Task: estimate the RPBE on r²SCAN geometries result for P substituting for Ti in amorphous Ti42C17N41 (site average) (remark: not checked against measurements; a learned potential made the glass; only 1 site gave a value; sites were chosen for an easy hop of the host's atom).
Answer: ΔEa vs Ti self-diffusion, vacancy hop (barrier difference − binding) 0.10 eV

Q: What does DFT (r2SCAN) give for Ge substituting for Ti in amorphous Ru50Ti50 (site average) (remark: this method missed its lab check; a learned potential made the glass; only 1 site gave a value; sites were chosen for an easy hop of the host's atom)?
A: The ΔEa vs Ti self-diffusion, vacancy hop (barrier difference − binding) is -0.30 eV.